t-Hf<sub>0.5</sub>Zr<sub>0.5</sub>O<sub>2</sub> (001) slab in vacuum (P42/nmc, 8 cation layers), indexing cell: 3.6 × 3.6 × 5.2 Å, cation order: alternating Hf/Zr planes, adsorbates: none by r2SCAN+rVV10 (remark: not checked against measurements) → avg. cation Bader charge, cation layer no. 1 from surface, avg. of both faces 2.60 e, avg. cation Bader charge, cation layer no. 2 from surface, avg. of both faces 2.66 e, avg. cation Bader charge, cation layer no. 3 from surface, avg. of both faces 2.67 e, avg. cation Bader charge, cation layer no. 4 from surface, avg. of both faces 2.67 e
free-standing (-101) slab of monoclinic (P21/c) HfO<sub>2</sub> with 8 cation layers, 35 Å² surface cell, 3 HF added to each of the top and bottom faces by r2SCAN+rVV10 (remark: not checked against measurements) → avg. cation Bader charge, cation layer no. 1 from surface, avg. of both faces 2.71 e, avg. cation Bader charge, cation layer no. 2 from surface, avg. of both faces 2.66 e, avg. cation Bader charge, cation layer no. 3 from surface, avg. of both faces 2.65 e, avg. cation Bader charge, cation layer no. 4 from surface, avg. of both faces 2.65 e